First-principles data

1. Fe8MnTa3 (space group R3m): r2SCAN Ta 5d PDOS per atom integrated over occupied states 4.1, band center ε_5d − E_F of occupied Ta states -2.73 eV, Mn 3d PDOS per atom integrated over occupied states 5.6, band center ε_3d − E_F of occupied Mn states -2.53 eV, Fe 3d PDOS per atom integrated over occupied states 6.8, band center ε_3d − E_F of occupied Fe states -2.68 eV
2. Cu2MgSiSe3S (space group Cm): HSE06 calculated bandgap energy 2.22 eV
3. K4O21Te2U5 (space group P-1): r2SCAN shifted to the HSE06 gap long-wavelength index of refraction 1.89, ion-clamped dielectric constant 3.56, 589 nm refractive index 1.93, optical anisotropy Δn in the long-wavelength limit 0.082, birefringence Δn at 589 nm 0.075, ν_d 25
4. Ta2CSe2 (space group R-3m): r2SCAN+rVV10 intraband plasma frequency 3.25 eV, Fermi-surface rms average of v_F 6.46 ×10⁵ m/s, bulk resistivity × electron mean free path 31.7 ×10⁻¹⁶ Ω m², lowest plasma frequency ω_p 1.08 eV, Drude plasma energy (maximum over directions) 3.91 eV, resistivity–mean free path product along the best axis 22.0 ×10⁻¹⁶ Ω m²
5. FePt3Rh (space group Cmcm): r2SCAN Fe 3d PDOS per atom integrated over occupied states 6.4, band center ε_3d − E_F of occupied Fe states -3.89 eV, Rh 4d PDOS per atom integrated over occupied states 8.3, band center ε_4d − E_F of occupied Rh states -2.80 eV, Pt 5d PDOS per atom integrated over occupied states 9.0, band center ε_5d − E_F of occupied Pt states -3.60 eV
6. CoHf (space group Cmcm): r2SCAN density of states at the Fermi level 0.33 per eV per atom
7. BaBiAs (space group C2/m): r2SCAN+rVV10 real permittivity ε′ at 633 nm 4.0, imaginary part of the relative permittivity at 633 nm 11
8. Y5HgSe4 (space group I4/m): r2SCAN+rVV10 cell volume per atom 24.6 Å^3/atom